First-principles data

We ran r2SCAN+rVV10 on rhombohedral sodium trifluoroberyllate (NaBeF3) (R3) and found that its magnetic moment is 0.00 μB/atom.